{"compound": "hcp Rh(10-11) slab", "system": "10.3 Å thick layer", "method": "optB88-vdW", "remark": "doubtful: it includes the strain energy of another functional's geometry", "surface formation energy [J m⁻²]": 2.34}
{"compound": "NbTaLi2N4(010) slab", "space_group": "C2/m, no. 12", "system": "7.6 Å thick layer", "method": "LDA", "surface formation energy [J m⁻²]": 2.42}
{"compound": "Ge5Si2C", "space_group": "P3m1", "system": "(11-20) surface, 5.6 Å film", "method": "LDA", "surface formation energy [J m⁻²]": 0.91}
{"compound": "Mg3ZnO4", "space_group": "C2/m", "system": "(010) surface, 4.5 Å film", "method": "MACE-MPA-0 (machine-learned potential)", "surface formation energy [J m⁻²]": 1.93}
{"compound": "NiCoSi2(010) slab", "space_group": "Pmn21, no. 31", "system": "10.3 Å thick layer", "method": "MACE-MPA-0 (machine-learned potential)", "surface formation energy [J m⁻²]": 2.23}
{"compound": "WTaN2(11-20) slab", "space_group": "P3m1, no. 156", "system": "7.5 Å thick layer", "method": "MACE-MPA-0 (machine-learned potential)", "surface formation energy [J m⁻²]": 1.04}
{"compound": "RhPt", "space_group": "R-3m", "system": "(11-20) surface, 8.2 Å film", "method": "PET-MAD-S 1.6 (machine-learned potential)", "surface formation energy [J m⁻²]": 2.36}
{"compound": "PbNa(110) slab", "space_group": "P4/mmm, no. 123", "system": "4.8 Å thick layer", "method": "GGA-PBE", "remark": "doubtful: it includes the strain energy of another functional's geometry", "surface formation energy [J m⁻²]": 0.26}